First-principles data

| Crystal | Symmetry | Functional | Remark | Formation energy [eV/atom] |
|---|---|---|---|---|
| Ga2GeS | #122 | PBEsol | - | -0.3 |
| HfZr2AlN | #63 | AM05 | doubtful: it includes the strain energy of another functional's geometry | -1.0 |